DFT results

| crystal | space group | system | functional | bulk modulus K [GPa] | observed |
|---|---|---|---|---|---|
| Ba1 Cu1 Sc1 Te3 | Cmcm, #63 | - | PET-MAD-S 1.6 (machine-learned potential) | 41 | - |
| Mg4 Rb1 Sb3 | R-3m, #166 | - | PET-MAD-S 1.6+D3(BJ) (machine-learned potential) | 30 | - |
| Sb4 Si1 Sn1 Zn2 | I-4, #82 | - | DFT-PBEsol | 52 | - |
| cubic SrF2 | Fm-3m, #225 | started as Pnma | DFT-PBEsol | 74 | bulk modulus = 69.9 GPa |